[DD-PBE0 on HSE06 geometries] 3C-silicon carbide, Ir dopant on a Si site, 3C polytype, charge 0, spin 1/2, about Cs symmetry, nucleus: Si with 4 C at 1.88 to 1.91 Å, 3.1 Å from the atom with the most spin (remark: probably depends on the cell's size; the isotropic part lacks core polarization): Si-29 contact hyperfine constant = -7.77 MHz, anisotropic ²⁹Si hyperfine constant b (A∥ = a + 2b) = -0.68 MHz
[HSE] silicon, Co interstitial, charge 0, spin 1/2, about D3d symmetry, nucleus: Si with 4 Si at 2.35 to 2.36 Å, 7.05 Å from the atom with the most spin, mean of 12 alike (remark: not HSE06's ground state; the isotropic part lacks core polarization): Si-29 contact hyperfine constant = 1.06 MHz, anisotropic ²⁹Si hyperfine constant b (A∥ = a + 2b) = -0.07 MHz